- BaBePH (P3m1): GGA-PBE density ρ 4.27 g cm⁻³, E_hull (compound itself excluded from the hull) -32 meV atom⁻¹, atomization energy per atom 3.53 eV/atom
- Bi2CoFeO6 (Cm): r2SCAN+U density ρ 7.82 g cm⁻³, E_hull (compound itself excluded from the hull) 29 meV atom⁻¹
- Na2PdBr6 (C2/m): r2SCAN+rVV10 density ρ 4.07 g cm⁻³, atomization energy per atom 2.61 eV/atom
- ordered HfBr₁.₅Cl₁.₅ (P6̄2m): r2SCAN+rVV10 density ρ 5.16 g cm⁻³, E_hull (compound itself excluded from the hull) 21 meV atom⁻¹, total DOS at the Fermi energy 0.25 per eV per atom
- CsPH2 (Amm2): r²SCAN density ρ 3.06 g cm⁻³, E_hull (compound itself excluded from the hull) -48 meV atom⁻¹, atomization energy per atom 2.56 eV/atom
- Zr5CSb3 (P63/mcm): r²SCAN density ρ 7.70 g cm⁻³, atomization energy per atom 5.74 eV/atom, total DOS at the Fermi energy 0.69 per eV per atom
- NaCuCl₂ (R3̄m): GGA-PBE density ρ 2.32 g cm⁻³, E_hull (compound itself excluded from the hull) 13 meV atom⁻¹, atomization energy per atom 3.00 eV/atom
- rhodium(III) oxide hydroxide (RhO(OH)) (Pmn2₁): r²SCAN density ρ 6.83 g cm⁻³
- BeV₂O₆ (I4₁22), NM calculation: r2SCAN+U density ρ 1.27 g cm⁻³
- MnSn(BO₃)₂ (R3̄): r²SCAN density ρ 4.80 g cm⁻³, E_hull (compound itself excluded from the hull) -23 meV atom⁻¹, atomization energy per atom 5.87 eV/atom; vs lab value: density = 4.78 g/cm³ (tusionite, dolomite type, calculated from cell, X-ray)
- NdYOs₃Si₃ (P4/nmm): r²SCAN density ρ 10.13 g cm⁻³, E_hull (compound itself excluded from the hull) 18 meV atom⁻¹, total DOS at the Fermi energy 0.65 per eV per atom
- BaCoAlO₄ (Pm): r2SCAN+U density ρ 4.48 g cm⁻³, E_hull (compound itself excluded from the hull) 58 meV atom⁻¹
- CaAuSi (P6̄m2): r²SCAN density ρ 6.89 g cm⁻³, E_hull (compound itself excluded from the hull) 23 meV atom⁻¹, atomization energy per atom 4.10 eV/atom, total DOS at the Fermi energy 0.36 per eV per atom
- YRh₂GaB (Cmcm): r²SCAN density ρ 7.74 g cm⁻³, atomization energy per atom 5.58 eV/atom, total DOS at the Fermi energy 0.46 per eV per atom
- VNiH₃ (Cmcm): r²SCAN density ρ 5.53 g cm⁻³, E_hull (compound itself excluded from the hull) 57 meV atom⁻¹, atomization energy per atom 3.38 eV/atom, total DOS at the Fermi energy 0.38 per eV per atom
- Sc3SnC (Pm-3m): r²SCAN density ρ 4.77 g cm⁻³, atomization energy per atom 5.49 eV/atom, total DOS at the Fermi energy 0.507 per eV per atom
- Cs5GdTeSe3 (Pmn21): GGA-PBE density ρ 3.66 g cm⁻³, E_hull (compound itself excluded from the hull) 56 meV atom⁻¹, atomization energy per atom 3.03 eV/atom
- Cs4Au2O (I-42m): r2SCAN+rVV10 density ρ 5.90 g cm⁻³, E_hull (compound itself excluded from the hull) 90 meV atom⁻¹, atomization energy per atom 2.57 eV/atom
- Ta₂CrB₆ (P6/mmm): r²SCAN density ρ 10.09 g cm⁻³, atomization energy per atom 6.88 eV/atom, total DOS at the Fermi energy 0.20 per eV per atom
- RaFeSi₂O₆ (P4/mmm): r2SCAN+U density ρ 4.79 g cm⁻³, E_hull (compound itself excluded from the hull) -1 meV atom⁻¹
- dithallium chromate (Tl₂CrO₄) (C2/m), NM calculation: GGA-PBE density ρ 6.28 g cm⁻³, atomization energy per atom 4.43 eV/atom; vs lab value: Tl2CrO4 (Pnma): density = 6.94 g/cm³
- RbAuCl₂ (C2/m): r2SCAN+rVV10 density ρ 4.93 g cm⁻³, E_hull (compound itself excluded from the hull) 76 meV atom⁻¹, atomization energy per atom 3.07 eV/atom
- CsLiMn2P2 (P4/nmm): r2SCAN+rVV10 density ρ 4.07 g cm⁻³, E_hull (compound itself excluded from the hull) 6 meV atom⁻¹, atomization energy per atom 3.45 eV/atom
- K₂CaNiF₆ (Fm3̄m): r²SCAN density ρ 3.26 g cm⁻³, E_hull (compound itself excluded from the hull) 23 meV atom⁻¹, atomization energy per atom 4.54 eV/atom
- EuTaO₃ (Pm3̄m): r²SCAN density ρ 9.70 g cm⁻³, atomization energy per atom 6.81 eV/atom, total DOS at the Fermi energy 0.24 per eV per atom
- Cs₂LuRe(CN)₆ (Fm3̄m), NM calculation: r²SCAN density ρ 3.96 g cm⁻³, atomization energy per atom 6.02 eV/atom
- ReO₂I₂ (P4/mmm): r2SCAN+rVV10 density ρ 6.15 g cm⁻³, E_hull (compound itself excluded from the hull) 77 meV atom⁻¹, atomization energy per atom 4.26 eV/atom, total DOS at the Fermi energy 0.74 per eV per atom
- SrRe₄P₂ (Cmmm): r²SCAN density ρ 12.55 g cm⁻³, E_hull (compound itself excluded from the hull) -2 meV atom⁻¹, atomization energy per atom 6.02 eV/atom, total DOS at the Fermi energy 0.42 per eV per atom
- LaCeBi (I4/mmm): r²SCAN density ρ 8.13 g cm⁻³, E_hull (compound itself excluded from the hull) -16 meV atom⁻¹, atomization energy per atom 4.29 eV/atom, total DOS at the Fermi energy 0.76 per eV per atom
- Fe₃Cr₈S₁₆ (C2/m): r²SCAN density ρ 3.91 g cm⁻³, E_hull (compound itself excluded from the hull) 31 meV atom⁻¹, atomization energy per atom 4.20 eV/atom, total DOS at the Fermi energy 0.17 per eV per atom
- Na₄FeO₃ (C2/m): r²SCAN density ρ 2.34 g cm⁻³, atomization energy per atom 3.60 eV/atom; vs lab value: Na4FeO3 (Cc): density = 2.75 g/cm³ (single crystal)
- PNH₃Cl₃ (Cm): r2SCAN+D4 density ρ 1.85 g cm⁻³, E_hull (compound itself excluded from the hull) 88 meV atom⁻¹